Simulation summary

NaLiTa₂O₆ [R3, no. 146], +1.5% uniaxial strain along [1-100] by MACE-MPA-0 (machine-learned potential) -> energy relative to the unstrained structure 1.394 meV/atom, uniaxial stress (tension positive) 2.492 GPa
WMoSi₄ [P2, no. 3], +4.5% uniaxial strain along [100], other dimensions held by PET-OMat-S+D3(BJ) (machine-learned potential) -> energy relative to the unstrained structure 31.14 meV/atom, uniaxial stress (tension positive) 15.70 GPa
YInSc5N7 [Cm], +1% biaxial strain in the (001) plane by DFT-PBE -> energy relative to the unstrained structure 2.802 meV/atom, avg. in-plane stress (+ = tension) 3.573 GPa
InGa₂As₃ [Imm2, no. 44], +1.5% uniaxial strain along [001] by DFT-PBE -> energy relative to the unstrained structure 1.152 meV/atom, uniaxial stress (tension positive) 0.975 GPa
cubic perovskite rubidium manganese trifluoride, -4.5% biaxial strain in the (001) plane by PET-OMat-S+D3(BJ) (machine-learned potential) -> energy relative to the unstrained structure 28.54 meV/atom, avg. in-plane stress (+ = tension) -7.136 GPa
NiAl3 [R-3m], +1.5% uniaxial strain along [0001], other dimensions held by EAM (force field) (remark: doubtful: it relaxed to a cell whose proportions differ from the given one's by over 8%) -> energy relative to the unstrained structure 1.760 meV/atom, uniaxial stress (tension positive) 2.530 GPa
Ta₅TiC₆ [Cmmm, no. 65], -1.5% uniaxial strain along [100] by DFT-PBEsol -> energy relative to the unstrained structure 5.532 meV/atom, uniaxial stress (tension positive) -10.85 GPa
Sc2InAl2N5 [I4/mmm], +2% uniaxial strain along [001] by MACE-MPA-0+D3(BJ) (machine-learned potential) -> energy relative to the unstrained structure 3.826 meV/atom, uniaxial stress (tension positive) 5.430 GPa